NiPdSi2 (P21/m) / GGA-PBE / electronic density of states near the Fermi level (within about 0.2 eV): 0.305 states/eV per atom
Cr3TaCN3 (P3m1), +1.6% uniaxial strain along [0001], other dimensions held / WC / electronic density of states near the Fermi level (within about 0.2 eV): 0.424 states/eV per atom
CrZn3As2Cl2 (Cmm2) / DFT-LDA / electronic density of states near the Fermi level (within about 0.2 eV): 0.254 states/eV per atom / DOS spin polarization near EF: 78.08 % / largest local magnetic moment (spin contribution): 3.538 Bohr magnetons
Ag6AlBi (Pmm2), uniaxially strained by -0.75% along [010] / GGA-PBE / electronic density of states near the Fermi level (within about 0.2 eV): 0.289 states/eV per atom
Ta2Nb2VN5 (C2/m) / r²SCAN / electronic density of states near the Fermi level (within about 0.2 eV): 0.443 states/eV per atom
Fe2CoCu (Pmmm), lattice parameters set to Fe2CoPd values / GGA-PBEsol / electronic density of states near the Fermi level (within about 0.2 eV): 1.003 states/eV per atom / mean Fermi velocity ⟨vF⟩: 2.475 10⁵ m/s / DOS spin polarization near EF: -66.73 % / largest local magnetic moment (spin contribution): 2.655 Bohr magnetons
WVS2Se2 (P-6m2), uniaxially strained by -1% along [1-100] / DFT-LDA / electronic density of states near the Fermi level (within about 0.2 eV): 0.561 states/eV per atom / largest local magnetic moment (spin contribution): 0.000 Bohr magnetons
CeTi2Ga2Sb (P4mm) / GGA-PBEsol / electronic density of states near the Fermi level (within about 0.2 eV): 1.864 states/eV per atom / DOS spin polarization near EF: 47.28 % / largest local magnetic moment (spin contribution): 0.691 Bohr magnetons